Simulation summary

CCHCHCC adsorbed on Al/Cu-terminated η2-CuAl(001) (axes b < c < a) / optB88-vdW//rev-vdW-DF2 (remark: the same calculation in rev-vdW-DF2 missed its lab check) / formation energy (against CH4(g) and H2(g)) 7.04 eV
amorphous Si40O70 (SiOₓ, x = 1.75), reaction Si-O + HCl → Si-Cl + H-O of one molecule with one Si-O bond, attack on Si bonded to 3 O and 1 Si, at one 1.65 Å bond chosen for a low-energy TS, the leaving O linking 2 Si at 146° / r2SCAN+rVV10 (remark: not checked against measurements; the glass is a bond-switching model) / energy of the molecule beside the bond before it reacts (relative to the free gas and the empty glass) -0.49 eV
SiO2 on diamond(111), Si atom (bonded to 4 O at 1.60 to 1.62 Å; 4.4 Å into the amorphous SiO2 from the interface) in a stack / HSE06 (remark: one small model of the interface) / intrinsic-atomic-orbital (IAO) charge of Si (ground state) 1.85 e
alpha-Al2O3 (R-3c), La on Al's site next to interstitial H, charge 0, spin 1/2, about C1 symmetry, nucleus: O with 4 Al at 1.85 to 1.98 Å and 1 H at 2.08 Å, 2.08 Å from the atom with the most spin / HSE06 (remark: this charge is never the stable one) / isotropic ¹⁷O hyperfine coupling a -34.9 MHz / axial ¹⁷O hyperfine coupling b (A∥ = a + 2b) -8.35 MHz / quadrupole coupling eQVzz/h of ¹⁷O 2.23 MHz / field-gradient asymmetry η 0.68 / net spin on the atom (in its Voronoi cell) 0.045 electrons / net s spin on the atom (in its PAW sphere) 0.004 electrons
tetragonal (P42/nmc) phase of Hf0.5Zr0.5O2 with cation-site Al on 6.25% of cation sites and anion-site H on 3.12% of anion sites, cell and ions relaxed to zero stress, single Hf15Zr15Al2O62H2 SQS cell / LDA (remark: the same calculation in r2SCAN+rVV10 missed its lab check; the tetragonal cell is distorted, and is tetragonal only on average; the cell is held, and may deform if free; linear only in small fields; functionals disagree widely) / mean static permittivity (at fixed strain) 39.7 / lowest principal static permittivity (at fixed strain) 18.9 / middle principal static permittivity (at fixed strain) 39.7 / highest principal static permittivity (at fixed strain) 60.6
amorphous oxide of In and Zn in the atomic ratio 2:1, O atom (bonded to 3 In and 1 Zn; 2.97 Å from the defect) at two interstitial H from a split H2 (charge 0; as one H on metal and a hydroxyl; the metals nearest to either H are Zn at 1.7 Å, In at 2.1 Å, In at 2.6 Å, In at 2.8 Å and In at 2.9 Å) / r2SCAN (remark: such values missed their lab check; a learned potential made the glass) / quadrupole coupling C_Q of ¹⁷O 3.18 MHz / field-gradient asymmetry η 0.42
amorphous phase of In-Ga-Zn-O with 5:1:3 cation stoichiometry, O atom (bonded to 3 In and 1 Zn; 2.80 Å from the defect) at an O vacancy holding one H (charge -1; as H on metal; the missing O was bonded to 3 In and 1 Zn; nearest metals In at 2.0 Å, In at 2.0 Å, Zn at 2.3 Å, In at 2.5 Å and In at 3.7 Å) / r2SCAN (remark: such values missed their lab check; a learned potential made the glass; it may ionize in a larger cell; metals trap two of the electrons, and in HSE06 such forms are almost never as stable as charge +1) / quadrupole coupling C_Q of ¹⁷O 2.97 MHz / field-gradient asymmetry η 0.38
polar orthorhombic (Pca21) HfO2 with Gd on 12.5% of the cation sites and F on 6.25% of the anion sites, σ = 0, one Hf28Gd4O60F4 SQS supercell, coherent polarization reversal with polar/spacer layer exchange / r2SCAN+rVV10 / mean travel of the anions relative to the cations 0.556 Å / effective charge of an anion over its travel -1.88 e
amorphous phase of In-Ga-Zn-O with 1:4:1 cation stoichiometry, O atom (bonded to 2 In and 1 Ga; to 1 In and 2 Ga without the defect; 2.34 Å from the defect) at an O vacancy (charge +2; the missing O was bonded to 2 In and 1 Ga; nearest metals In at 2.3 Å, Ga at 2.7 Å, In at 2.8 Å, Ga at 3.1 Å and Ga at 3.3 Å) / r2SCAN (remark: not checked against measurements; a learned potential made the glass; without the cell's charged background, about 0.2 eV higher per unit of positive charge; with the core hole its sign may differ) / initial-state O 1s binding-energy shift (relative to its element's mean in the defect-free film) -0.15 eV / initial-state O 1s binding-energy shift (relative to the same atom without the defect) 0.15 eV
cleavage of one Br atom from adsorbed SiBr2N(CH3)2 to form SiBrN(CH3)2* and Br* on the Sc/Si termination of ScSi(010) (axes chosen so that c < a < b) / harmonic transition-state theory on rev-vdW-DF2 (remark: this method missed its lab check on barriers; a reactant or product has no intact minimum; further bonds break past the saddle) / log10 of the forward rate constant in s⁻¹ (200 °C) 11.8 / log10 of the forward rate constant in s⁻¹ (300 °C) 12.0 / log10 of the forward rate constant in s⁻¹ (400 °C) 12.1
anatase TiO2 with 1 Bi for Ti and 1 Ta for Ti in 16 formula units, lowest arrangement found, stress-free, space group P1 / r2SCAN+rVV10 (remark: not checked against measurements) / share of O in the valence band edge 0.65 / share of Bi in the valence band edge 0.24 / share of Ti in the valence band edge 0.10 / share of Ti in the conduction band edge 0.96
ordered AlSb0.5As0.5 (P-4m2), interstitial F (F_i), ordered alloy, chemical potentials referenced to the elemental phases / HSE06 (remark: not converged with the cell's size; a lower state may be missing; not checked against measurements) / formation energy with Fermi level at valence band top (charge 0) -2.70 eV
the reaction Ru(dmpd)* → Ru* + dmpd* on Ru(10-15) precovered with 13.3 O per nm², 1.35 nm² cell, dmpd: 2,4-dimethylpentadienyl / optB88-vdW//rev-vdW-DF2 (remark: the same calculation in rev-vdW-DF2 missed its lab check on clean surfaces' barriers; the surface itself rearranges; the layer rearranges into a higher form than its reference, and a lower one may exist; the search may have missed a lower arrangement of the layer; only an estimate, as no saddle converged) / activation barrier from the adsorbed reactant 2.99 eV
gas-phase ligand exchange Rh(acac)(cod) + SiCl4 → Rh(cod)Cl + SiCl3OC(CH3)(CHC(CH3)(O)), acac: acetylacetonate, cod: 1,5-cyclooctadiene / ωB97X-D3(BJ) / Rh-O distance (reacting bond in the first reactant) 2.05 Å / Rh-O Mayer bond order (reacting bond in the first reactant) 0.70 / Hirshfeld charge on the Rh in the first reactant 0.34 e / Si-Cl distance (reacting bond in the second reactant) 2.02 Å / Si-Cl Mayer bond order (reacting bond in the second reactant) 1.25 / Hirshfeld charge on the Si in the second reactant 0.34 e
amorphous Ga-Zn oxide (Ga:Zn = 1:1), O atom (neighbours Ga at 1.81 Å (which has 4 O), Ga at 1.85 Å (4 O), Zn at 1.98 Å (5 O)), defect-free, quenched sample 1, 1 eV broadening, energy scale calibrated to ZnO's measured peak / r2SCAN with half a core hole (remark: not checked against measurements; a learned potential made the glass) / peak cross-section of the O K-edge absorption (1st of 3 peaks) 1.26 Mb / peak cross-section of the O K-edge absorption (2nd of 3 peaks) 0.92 Mb / peak cross-section of the O K-edge absorption (3rd of 3 peaks) 0.43 Mb
amorphous In-Ga oxide (In:Ga = 3:1), O atom (bonded to 2 In and 1 Ga; 3.75 Å from the defect) at interstitial H (charge -1; as H on metal; nearest metals In at 2.0 Å, In at 2.1 Å, In at 2.1 Å, In at 2.4 Å and In at 4.0 Å) / LAK on r2SCAN geometries (remark: such values missed their lab check; a learned potential made the glass; usually not the lowest form at this charge) / quadrupole coupling C_Q of ¹⁷O 5.05 MHz